Computed values

The band of the bend of MoH bonded to three Cl and O (one mode per cell) at the reacting site after the step O-MoCl4* + SiH4 → O-MoHCl3* + SiH3Cl (earlier: MoCl5 binds at O-H and loses Cl as HCl) on α-cristobalite SiO2(101) with 4.9 single silanols per nm² (1.6 nm² cell) was studied in r²SCAN+rVV10 (remark: not checked against measurements; noisy force constants; the product may have lower forms), where its IR intensity per cell with the field normal to the surface equals 0.3 km/mol.